| compound | theory | remark | result |
|---|---|---|---|
| amorphous Al25Si12.5O62.5 (at.%) | r2SCAN+rVV10 | a learned potential made the glass | constant-volume specific heat (harmonic approximation, 500 K) 1.00 J/(g K); constant-volume specific heat (harmonic approximation, 600 K) 1.06 J/(g K) |
| amorphous Al66Si34 oxide | r2SCAN+rVV10 | a learned potential made the glass | constant-volume specific heat (harmonic approximation, 100 K) 0.237 J/(g K); constant-volume specific heat (harmonic approximation, 150 K) 0.404 J/(g K); constant-volume specific heat (harmonic approximation, 200 K) 0.549 J/(g K); constant-volume specific heat (harmonic approximation, 250 K) 0.670 J/(g K); constant-volume specific heat (harmonic approximation, 300 K) 0.768 J/(g K); constant-volume specific heat (harmonic approximation, 400 K) 0.909 J/(g K) |
| amorphous (Ta2O5)0.65(Al2O3)0.35 | r2SCAN+rVV10 | a learned potential made the glass | constant-volume specific heat (harmonic approximation, 500 K) 0.420 J/(g K); constant-volume specific heat (harmonic approximation, 600 K) 0.438 J/(g K) |
| amorphous Fe63Co26P11 | r²SCAN | a learned potential made the glass | constant-volume specific heat (harmonic approximation, 100 K) 0.245 J/(g K); constant-volume specific heat (harmonic approximation, 150 K) 0.334 J/(g K); constant-volume specific heat (harmonic approximation, 200 K) 0.381 J/(g K); constant-volume specific heat (harmonic approximation, 250 K) 0.407 J/(g K); constant-volume specific heat (harmonic approximation, 300 K) 0.423 J/(g K); constant-volume specific heat (harmonic approximation, 400 K) 0.440 J/(g K) |
| amorphous Si65C17N18 (at.%, mass density 2.502 g cm⁻³) | r2SCAN+rVV10 | a learned potential made the glass | constant-volume specific heat (harmonic approximation, 100 K) 0.225 J/(g K); constant-volume specific heat (harmonic approximation, 150 K) 0.397 J/(g K); constant-volume specific heat (harmonic approximation, 200 K) 0.539 J/(g K); constant-volume specific heat (harmonic approximation, 250 K) 0.651 J/(g K); constant-volume specific heat (harmonic approximation, 300 K) 0.738 J/(g K); constant-volume specific heat (harmonic approximation, 400 K) 0.855 J/(g K) |
| amorphous (SiO2)0.9(MgO)0.1 | r2SCAN+rVV10 | a learned potential made the glass | constant-volume specific heat (harmonic approximation, 100 K) 0.265 J/(g K); constant-volume specific heat (harmonic approximation, 150 K) 0.419 J/(g K); constant-volume specific heat (harmonic approximation, 200 K) 0.548 J/(g K); constant-volume specific heat (harmonic approximation, 250 K) 0.656 J/(g K); constant-volume specific heat (harmonic approximation, 300 K) 0.747 J/(g K); constant-volume specific heat (harmonic approximation, 400 K) 0.885 J/(g K) |
| amorphous Ge17Ag5Se50S28 | r2SCAN+rVV10 | a learned potential made the glass | constant-volume specific heat (harmonic approximation, 100 K) 0.240 J/(g K); constant-volume specific heat (harmonic approximation, 150 K) 0.292 J/(g K); constant-volume specific heat (harmonic approximation, 200 K) 0.322 J/(g K); constant-volume specific heat (harmonic approximation, 250 K) 0.339 J/(g K); constant-volume specific heat (harmonic approximation, 300 K) 0.349 J/(g K); constant-volume specific heat (harmonic approximation, 400 K) 0.360 J/(g K) |
| amorphous Hf59Ta22Al19 oxide | r2SCAN+rVV10 | a learned potential made the glass | constant-volume specific heat (harmonic approximation, 100 K) 0.121 J/(g K); constant-volume specific heat (harmonic approximation, 150 K) 0.184 J/(g K); constant-volume specific heat (harmonic approximation, 200 K) 0.234 J/(g K); constant-volume specific heat (harmonic approximation, 250 K) 0.273 J/(g K); constant-volume specific heat (harmonic approximation, 300 K) 0.302 J/(g K); constant-volume specific heat (harmonic approximation, 400 K) 0.340 J/(g K) |